amorphous Zr66Pd21N13 by r2SCAN meta-GGA (remark: a learned potential made the glass; this method failed its lab check) → thermal conductivity at 100 K 1.69 W/m-K, thermal conductivity at 150 K 2.38 W/m-K, thermal conductivity at 200 K 3.04 W/m-K, thermal conductivity at 250 K 3.69 W/m-K, thermal conductivity at 400 K 5.62 W/m-K, thermal conductivity at 500 K 6.91 W/m-K
non-crystalline Mo0.8Si0.2 by r2SCAN meta-GGA (remark: a learned potential made the glass; this method failed its lab check) → thermal conductivity at 600 K 11.6 W/m-K
amorphous W49Ni30N21 by r2SCAN meta-GGA (remark: a learned potential made the glass; this method failed its lab check) → thermal conductivity at 600 K 8.69 W/m-K
non-crystalline W0.78Al0.22 by r2SCAN meta-GGA (remark: a learned potential made the glass; some cells are partly ordered; this method failed its lab check) → thermal conductivity at 600 K 9.32 W/m-K
non-crystalline Mo0.34W0.16Ti0.1B0.4 by r2SCAN meta-GGA (remark: a learned potential made the glass; this method failed its lab check) → thermal conductivity at 100 K 1.76 W/m-K, thermal conductivity at 150 K 2.53 W/m-K, thermal conductivity at 200 K 3.28 W/m-K, thermal conductivity at 250 K 4.03 W/m-K, thermal conductivity at 400 K 6.30 W/m-K, thermal conductivity at 500 K 7.84 W/m-K
amorphous Ni50B40Ta10 by r2SCAN meta-GGA (remark: a learned potential made the glass; this method failed its lab check) → thermal conductivity at 100 K 1.82 W/m-K, thermal conductivity at 150 K 2.61 W/m-K, thermal conductivity at 200 K 3.35 W/m-K, thermal conductivity at 250 K 4.06 W/m-K, thermal conductivity at 400 K 6.10 W/m-K, thermal conductivity at 500 K 7.44 W/m-K
non-crystalline Zr0.73Al0.27 by r2SCAN meta-GGA (remark: a learned potential made the glass; this method failed its lab check) → thermal conductivity at 600 K 9.08 W/m-K
non-crystalline Mo0.72B0.28 by r2SCAN meta-GGA (remark: a learned potential made the glass; this method failed its lab check) → thermal conductivity at 100 K 2.26 W/m-K, thermal conductivity at 150 K 3.23 W/m-K, thermal conductivity at 200 K 4.16 W/m-K, thermal conductivity at 250 K 5.08 W/m-K, thermal conductivity at 400 K 7.84 W/m-K, thermal conductivity at 500 K 9.70 W/m-K
amorphous Mo79W21 by r2SCAN meta-GGA (remark: a learned potential made the glass; some cells are partly ordered; this method failed its lab check) → thermal conductivity at 600 K 15.2 W/m-K
non-crystalline Al0.75Y0.133Ni0.117 by r2SCAN meta-GGA (remark: a learned potential made the glass; this method failed its lab check) → thermal conductivity at 600 K 13.1 W/m-K
non-crystalline Zr0.74Ir0.26 by r2SCAN meta-GGA (remark: a learned potential made the glass; this method failed its lab check) → thermal conductivity at 600 K 9.77 W/m-K
non-crystalline Ni0.34Zr0.25Ti0.24P0.17 by r2SCAN meta-GGA (remark: a learned potential made the glass; this method failed its lab check) → thermal conductivity at 600 K 7.76 W/m-K
non-crystalline Ni0.44Au0.31B0.18P0.07 by r2SCAN meta-GGA (remark: a learned potential made the glass; this method failed its lab check) → thermal conductivity at 100 K 2.06 W/m-K, thermal conductivity at 150 K 2.98 W/m-K, thermal conductivity at 200 K 3.87 W/m-K, thermal conductivity at 250 K 4.77 W/m-K, thermal conductivity at 400 K 7.54 W/m-K, thermal conductivity at 500 K 9.43 W/m-K
non-crystalline Zr0.64Si0.36 by r2SCAN meta-GGA (remark: a learned potential made the glass; this method failed its lab check) → thermal conductivity at 600 K 7.57 W/m-K
amorphous Zr68Nb22B10 by r2SCAN meta-GGA (remark: a learned potential made the glass; this method failed its lab check) → thermal conductivity at 100 K 2.16 W/m-K, thermal conductivity at 150 K 3.04 W/m-K, thermal conductivity at 200 K 3.89 W/m-K, thermal conductivity at 250 K 4.73 W/m-K, thermal conductivity at 400 K 7.27 W/m-K, thermal conductivity at 500 K 9.00 W/m-K
Ta0.5N0.3Si0.2 glass by r2SCAN meta-GGA (remark: a learned potential made the glass; this method failed its lab check) → thermal conductivity at 600 K 6.15 W/m-K
amorphous Zr54Nb46 by r2SCAN meta-GGA (remark: a learned potential made the glass; some cells are partly ordered; this method failed its lab check) → thermal conductivity at 100 K 2.49 W/m-K, thermal conductivity at 150 K 3.53 W/m-K, thermal conductivity at 200 K 4.53 W/m-K, thermal conductivity at 250 K 5.51 W/m-K, thermal conductivity at 400 K 8.47 W/m-K, thermal conductivity at 500 K 10.5 W/m-K
non-crystalline Ta0.62Ni0.07Si0.23B0.08 by r2SCAN meta-GGA (remark: a learned potential made the glass; this method failed its lab check) → thermal conductivity at 600 K 8.12 W/m-K
non-crystalline Ca0.54Ti0.21Zr0.18Ni0.07 by r2SCAN meta-GGA (remark: a learned potential made the glass; the alloy has partly unmixed; this method failed its lab check) → thermal conductivity at 100 K 1.88 W/m-K, thermal conductivity at 150 K 2.68 W/m-K, thermal conductivity at 200 K 3.47 W/m-K, thermal conductivity at 250 K 4.25 W/m-K, thermal conductivity at 400 K 6.59 W/m-K, thermal conductivity at 500 K 8.13 W/m-K
non-crystalline Ni0.64Ir0.18P0.18 by r2SCAN meta-GGA (remark: a learned potential made the glass; this method failed its lab check) → thermal conductivity at 100 K 2.50 W/m-K, thermal conductivity at 150 K 3.61 W/m-K, thermal conductivity at 200 K 4.67 W/m-K, thermal conductivity at 250 K 5.71 W/m-K, thermal conductivity at 400 K 8.81 W/m-K, thermal conductivity at 500 K 10.9 W/m-K
non-crystalline Cu0.5Mo0.5 by r2SCAN meta-GGA (remark: a learned potential made the glass; the alloy has partly unmixed; some cells are partly ordered; this method failed its lab check) → thermal conductivity at 600 K 12.9 W/m-K
amorphous W51Y20Zr17Al12 by r2SCAN meta-GGA (remark: a learned potential made the glass; this method failed its lab check) → thermal conductivity at 100 K 1.70 W/m-K, thermal conductivity at 150 K 2.42 W/m-K, thermal conductivity at 200 K 3.11 W/m-K, thermal conductivity at 250 K 3.80 W/m-K, thermal conductivity at 400 K 5.90 W/m-K, thermal conductivity at 500 K 7.31 W/m-K
non-crystalline Ta0.68B0.32 by r2SCAN meta-GGA (remark: a learned potential made the glass; this method failed its lab check) → thermal conductivity at 600 K 8.65 W/m-K
non-crystalline W0.65Al0.19Ni0.16 by r2SCAN meta-GGA (remark: a learned potential made the glass; some cells are partly ordered; this method failed its lab check) → thermal conductivity at 100 K 1.90 W/m-K, thermal conductivity at 150 K 2.71 W/m-K, thermal conductivity at 200 K 3.49 W/m-K, thermal conductivity at 250 K 4.26 W/m-K, thermal conductivity at 400 K 6.59 W/m-K, thermal conductivity at 500 K 8.17 W/m-K
non-crystalline W0.51Hf0.39Ni0.1 by r2SCAN meta-GGA (remark: a learned potential made the glass; some cells are partly ordered; this method failed its lab check) → thermal conductivity at 100 K 1.97 W/m-K, thermal conductivity at 150 K 2.76 W/m-K, thermal conductivity at 200 K 3.53 W/m-K, thermal conductivity at 250 K 4.29 W/m-K, thermal conductivity at 400 K 6.59 W/m-K, thermal conductivity at 500 K 8.15 W/m-K
Ti0.62Zn0.12N0.26 glass by r2SCAN meta-GGA (remark: a learned potential made the glass; some cells are partly ordered; this method failed its lab check) → thermal conductivity at 100 K 1.49 W/m-K, thermal conductivity at 150 K 2.12 W/m-K, thermal conductivity at 200 K 2.70 W/m-K, thermal conductivity at 250 K 3.24 W/m-K, thermal conductivity at 400 K 4.84 W/m-K, thermal conductivity at 500 K 5.91 W/m-K
non-crystalline W0.52Zr0.48 by r2SCAN meta-GGA (remark: a learned potential made the glass; this method failed its lab check) → thermal conductivity at 100 K 2.04 W/m-K, thermal conductivity at 150 K 2.91 W/m-K, thermal conductivity at 200 K 3.75 W/m-K, thermal conductivity at 250 K 4.58 W/m-K, thermal conductivity at 400 K 7.09 W/m-K, thermal conductivity at 500 K 8.80 W/m-K